non-crystalline HfO2 carrying 6.7 fluorine atoms per nm² of surface, Hf atom (bonded to 3 N and 5 C, and to F of the surface) of intact adsorbed HfCp(NMe2)3, coverage = 0.84/nm2; HSE06 ΔSCF on r2SCAN+rVV10 geometries (remark: its lab check passed, but had no case like this; one small patch, and a learned potential made the glass; the surface is metastable, as it has a lower form; its calibration, in a metal, may not carry over; less sure for a transition metal in a compound); core-level Hf 4f7/2 binding energy (from the vacuum level of the adsorbate-free surface, calibrated to one measured line): 22.07 eV